Task: estimate the r2SCAN result for ZnSc8Hf3Zr4N16 (R-3m).
Answer: shear modulus 169 GPa and Young's modulus of elasticity 410 GPa

Q: What does r2SCAN give for Ta4C3N (Pm-3m)?
A: The density ρ is 14.63 g/cm^3, the ΔE vs. competing phases is 81 meV atom⁻¹, the cohesive energy per atom is 8.21 eV per atom and the density of states at the Fermi energy is 0.33 per eV per atom.

Task: estimate the r2SCAN result for the (1 0 -1) surface plane of monoclinic Zn2Sn2AsP3 (C2).
Answer: specific surface energy 0.87 J m⁻²

Q: What does r²SCAN with the coupling to phonons give for rhombohedral PdAuH (R3m)?
A: The γ (r2SCAN) is 2.23 mJ/(mol K²).

Q: What does r2SCAN give for triclinic ZnAl3SiN5 (P1)?
A: The density ρ is 3.92 g/cm^3, the ΔE vs. competing phases is 29 meV atom⁻¹ and the cohesive energy per atom is 5.42 eV per atom.

Task: estimate the r2SCAN result for trigonal Mg2ReNi6H9 (P-31m).
Answer: bulk elastic modulus 157 GPa

Task: estimate the r2SCAN result for monoclinic Al2Ti2TaNbO12 (Cm).
Answer: E_form -3.18 eV per atom

Q: What does r²SCAN+rVV10 give for orthorhombic AlSbAs2 (Pnma)?
A: The E_form is -0.21 eV per atom.

Task: estimate the r²SCAN+U result for tetragonal PdV4O9 (P4/n).
Answer: maximum magnetic moment on an individual atom 0.69 Bohr magnetons, saturation magnetization 0.00 T and energy change from FM to the most stable non-FM ordering -83.3 meV per magnetic atom

Q: What does r2SCAN give for hexagonal ZnSc4N3 (P63/mmc)?
A: The E_form is -1.67 eV per atom.

Q: What does r2SCAN give for tetragonal Ac2Cd3Al5 (P-4m2)?
A: The E_form is -0.38 eV per atom.

Q: What does Boltzmann equation in the hybrid HSE06 give for monoclinic Cs6Cu2Si2Te7Se (Pm)?
A: The mean relative phonon linewidth at room temperature (BTE, HSE06) is 9.85 %.

Q: What does r²SCAN+U give for monoclinic Ba2CuTeO6 (C2/m)?
A: The calculated Kane energy EP of the lowest direct interband transition is 0.01 eV, the calculated offset of the absorption edge above Eg is 0.24 eV, the birefringence Δn at 589 nm is 0.293 and the index of refraction n for 589 nm light is 2.34.

Q: What does r²SCAN+rVV10 give for cubic HgZn3Se4 (P-43m)?
A: The density ρ is 6.18 g/cm^3, the ΔE vs. competing phases is 20 meV atom⁻¹ and the cohesive energy per atom is 2.74 eV per atom.

Q: What does PBEsol+DMFT at 600 K with no U on the anions, paramagnetic, at long wavelengths give for tetragonal Pb2MnTiO6 (I4mm) (double counting: following, bands: pbesol, kelvin: 600, wavelength: 633)?
A: The long-wavelength refractive index from DMFT is 3.01.

Task: estimate the r2SCAN result for the (10-12) surface plane of hexagonal ScWC2 (P63/mmc).
Answer: specific surface energy 2.11 J m⁻²